Computed values

Q: What does DFT (r2SCAN) give for Ca2IrRhZn4 in Amm2 (remark: doubtful: the cell and its end members may not have kept one structure)?
A: The energy relative to the composition-weighted average of CaRhZn₂ and CaIrZn₂ in their Cmcm forms is -1.188 meV atom⁻¹.